SG4 run on Al5PAsSb3 in Imm2, (010) slab, film 8.4 angstroms in thickness (remark: doubtful: it includes the strain energy of another functional's geometry) finished: surface energy = 0.7 J/m²
r²SCAN+D3(BJ)-ATM+SOC run on Ba2AuP in Fm-3m, (110) surface, 16.5 Å film finished: surface energy = 0.7 J/m²
SOGGA run on NbLi2F6 in P-31m, (10-11) slab, film 12.5 angstroms in thickness (remark: doubtful: it includes the strain energy of another functional's geometry) finished: surface energy = 0.3 J/m²
WC run on Al3V5 in I-4m2, (100) slab, film 9.2 angstroms in thickness (remark: doubtful: it includes the strain energy of another functional's geometry) finished: surface energy = 2.5 J/m²